Computed values

According to OFR2, the point defect Te_{P} (6-fold site) in triclinic In2PSb (space group P-1, triclinic) (1 in 9) (remark: doubtful: it includes the strain energy of another functional's geometry) has a ΔE_sub of -0.35 eV.
According to PET-MAD-S 1.6 (machine-learned potential), the point defect V_{Sn}⁰ (site 2 of 3) in tetragonal Sr2Zn5Sn3 (space group P4mm, tetragonal) (30-atom cell, from the pure elements) has a ΔEf of 0.99 eV.
According to LDA, the point defect In_{Cd} (next to 3 S and 1 Se) in rhombohedral Cd6S4SeTe (space group R3, rhombohedral) (1 in 12) (remark: doubtful: it includes the strain energy of another functional's geometry) has a ΔE_sub of 0.80 eV.
According to PBEsol, RhPt2Sn4 (space group R-3m) has a formation energy per atom of -0.50 eV/atom.
At the DD-RSH-CAM level, monoclinic CaGe2O5 shows a computed widest band gap in the vicinity of the Fermi level of 6.491 eV and a computed energy gap between occupied and unoccupied states of 6.491 eV.
At the optB88-vdW level, a neutral Se vacancy (site 2 of 2) in Pt4SSe2Te5 (space group P3m1) (36-atom cell) shows a N(E) within ~0.4 eV of EF of 0.392 states/eV per atom.
According to r2SCAN, tetragonal CrNbF6 (space group P4/mmm, tetragonal) has a unit-cell parameter a of 4.006 Å, a c lattice constant of 7.929 Å, a ρ of 3.378 g/cm^3, an average nearest-neighbor distance of 1.983 Å and an avg. distance from Nb to its 6 NNs of 2.007 Å.
At the HSE06 level, the (101) facet of tetragonal Zr5Fe4Rh (space group P4/mmm, tetragonal) (12.4 Å film) shows a computed VBM–CBM gap of 0.00 eV.
At the HISS level, the (11-20) facet of rhombohedral La2CoSi (space group R3m, rhombohedral) (6.1 Å film) shows a N(E) within ~0.2 eV of EF of 0.706 states/eV per atom.
According to r2SCAN, AlCo7Si8 (space group P1) (close pair) has a closest separation of the Al atom pair of 2.817 Å.
According to HISS, the point defect V_{Hf}⁰ in cubic Hf2MnIr (space group Fm-3m, cubic) (32-atom cell) has a N(E) within ~0.4 eV of EF of 0.299 states/eV per atom.
According to HSE06, the (100) facet of tetragonal LaRuCoB2 (space group I-4m2, tetragonal) (7.5 Å film) has a computed VBM–CBM gap of 0.00 eV.
At the HSE06 level, Se substituting for Sb (8-fold site) in BaSnZnSb2 (space group Cc) (1 in 12) shows a ΔE_sub of -0.56 eV.
According to r2SCAN, the (11-20) facet of hexagonal VCoSi (space group P6_3mc, hexagonal) (7.7 Å film) has an average nearest-neighbor distance of 2.259 Å, a z_max − z_min of the slab's atomic positions of 6.008 Å and a shortest interatomic distance of 2.226 Å.
At the LDA level, the (100) facet of orthorhombic InAu2Sb (space group Pmmn, orthorhombic) (6.6 Å film) (remark: doubtful: it includes the strain energy of another functional's geometry) shows an E_surf of 1.00 J/m^2.
According to PBEsol, the (001) facet of scheelite-type barium tungsten oxide (space group I4_1/a, tetragonal) (6.3 Å film) has an E_surf of 0.37 J/m^2.